Simulation summary

* α-cristobalite SiO2(101) surface with 4.9 single silanol groups per nm², surface O atom (bonded to Si, and to Hf of the adsorbate; 0.1 Å above the adsorbate-free surface's top heavy atom) beside the adsorbed product of the step O-Hf(MeCp)2(OMe)* + NH3 → O-Hf(MeCp)2(NH2)* + MeOH (earlier: Hf(MeCp)2Me(OMe) binds at O-H and loses Me as CH4), adsorbed at a surface density of 0.61 × 10¹⁴ per cm²: PBEsol ΔSCF on r²SCAN+rVV10 geometries (remark: its lab check passed, but had no case like this; the product may have lower forms) O 1s BE (vs. E_vac of the adsorbate-free surface, one-point calibration to experiment) 536.37 eV, O 1s binding energy shift relative to the substrate peak -1.57 eV